Computed values

* amorphous InGaZnO_x (In/Ga/Zn molar ratio 2/3/1), O atom (neighbours Ga at 1.90 Å (which has 5 O), Ga at 1.98 Å (4 O), In at 2.11 Å (5 O), Zn at 2.20 Å (5 O); 2.47 Å from the defect) at an O vacancy (charge 0; the missing O was bonded to 2 In and 2 Ga; nearest metals Ga at 1.6 Å, In at 1.8 Å, In at 2.5 Å, Ga at 2.8 Å and Zn at 2.9 Å): r²SCAN ΔSCF (remark: not checked against measurements; a learned potential made the glass) O 1s BE shift vs. mean O BE of the defect-free film 0.41 eV
* α-cristobalite SiO₂(101) surface with 4.9 single silanol groups per nm², O atom (in C12H21O5Ti; bonded to O and C; one of 2 alike) of the adsorbed product of the step O-Ti(C5Me5)(OMe)2* + O3 → O-Ti(OMe)2(C5Me5O3)* (earlier: Ti(C5Me5)(OMe)3 binds at O-H and loses OMe as MeOH), 0.61 nm⁻² coverage: HSE06 ΔSCF on r²SCAN+rVV10 geometries (remark: not checked against measurements; the product may have lower forms; less sure, as electrons probably drifted into a level that the hole pulls down) ΔBE(O 1s) vs. O bonded to O in O₃(g) -2.78 eV